Computed values

| formula | symmetry | case | method | result |
|---|---|---|---|---|
| ScAlN2 | C2/m | - | PBEsol | ΔH_f -1.65 eV atom⁻¹ |
| MoTe₄Br | #2 | - | r²SCAN+D3(BJ) | lattice constant a 6.845 Å; lattice parameter b 7.875 Å; cell parameter along the c axis 7.925 Å; calculated density 6.248 g/cc; mean NN distance 2.757 Å; shortest Br nearest-neighbour distance 2.959 Å |
| TiSi₂C₃ | #156 | (0001) in-plane biaxial strain of -4.5% | PW91 | calculated direct band gap 0.942 eV |
| NbPI | #187 | (0001) in-plane biaxial strain of +1.5% | PBE+D3(BJ) | lattice constant a 3.600 Å; cell parameter along the c axis 11.68 Å; calculated density 6.352 g/cc; mean NN distance 2.655 Å; shortest Nb nearest-neighbour distance 2.485 Å; longest Nb–neighbour distance in the first coordination sphere 2.825 Å |